Calculated properties

According to r2SCAN, against HSE06's band edges, vanadium on the Al site in ZnAlPS (#160) has a donor level below the CBM of 2.39 eV, an acceptor ionization energy of 2.50 eV and an ionisation energy of the defect's deepest level with respect to the closer band edge of 0.62 eV. At the r²SCAN level, the (0001) surface of Na8Tl7PbNi8F48 (P312) (remark: may be polar) shows a surface formation energy of 0.40 J/m^2. According to HSE, potassium cuprate(III) (#63) has a bulk modulus calculated with the HSE06 hybrid functional of 39 GPa, a HSE06 shear modulus G of 20 GPa and a Young's modulus E from the HSE06 hybrid functional of 50 GPa. According to HSE, Rb3Nb(O2)4 (I-42m) has a calculated lowest direct bandgap of 4.80 eV, a calculated band gap including spin-orbit coupling of 4.64 eV, a density of 3.82 g/cm3 and an energy relative to competing phases of 93 meV per atom. At the r²SCAN level, the (211) surface of Sr4MnTi3O12 (Im-3m) shows a surface formation energy of 1.28 J/m^2. According to HSE, Sr$_6$YRh(BO$_3$)$_6$ (#148) has a calculated band-gap energy of 4.39 eV. According to r2SCAN+rVV10, Cd$_2$Ge$_2$As$_3$N (#5) has a magnetic moment per atom of 0.00 Bohr magnetons per atom. According to HSE, the cobalt ruthenium oxide CoRu$_{11}$O$_{48}$ (#1) has a calculated band-gap energy of 2.85 eV. According to r²SCAN, rock-salt SrO (Fm-3m) has a density of 5.01 g/cm3, an energy relative to competing phases of -830 meV per atom and a cohesive energy of 5.29 eV atom⁻¹. As measured, it has a density of 5.009 g/cm³ (298 K) and a cohesive energy of 239.8 kcal/mol, or 5.199 eV per atom (rock salt). At the r²SCAN level, Ti$_3$CdC$_2$ MAX phase shows a modulus of rigidity of 91 GPa and a Young modulus of 227 GPa. According to r²SCAN, LuZr5Ge4 (Amm2) has a bulk elastic modulus of 119 GPa. According to HSE06+D3, the copper mercury aluminum selenide CuHg$_2$AlSe$_4$ (#31) has a magnetic moment per atom of 0.00 Bohr magnetons per atom.